Computed values

We ran PBE0-D3(BJ)/SMD//B3LYP-D4 on the aqueous oxidation of the Ge-Si bond of Ge(OSiH3)3-SiH3 (a cluster model of SiGe under its native oxide) by peracetic acid (3 further explicit waters, etchant at 1 mol/L, multistep oxidation) (remark: this method missed its lab check; ωB97M-V's barriers for Ge and SiGe are far above those from measured etch rates) and found that its Gibbs free energy barrier at 25 °C (largest rise from the reactants or any preceding minimum) is 44.6 kJ mol⁻¹ and its decadic logarithm of the Eyring–Polanyi rate per bond in s⁻¹ at 25 °C with etchant at 1 mol dm⁻³ is 5.0.
When gold-on-aluminum-site plus aluminum monovacancy pair in AuAl (#11) (β = 92°) is calculated with RPBE (remark: the same calculation in r2SCAN missed its lab check on diffusion in compounds; a lower path may exist), the activation energy for migration across (100) is 0.87 eV, the Q = E_f + E_m across (100), stoichiometric crystal, 300 °C is 2.51 eV, the E_m referenced to the lowest metastable state on the pathway across (100) is 0.73 eV, the b-axis migration barrier is 0.57 eV, the Q_b (formation plus migration), stoichiometric composition at 300 °C is 2.21 eV and the migration barrier along the b axis relative to the lowest metastable state on the path is 0.34 eV.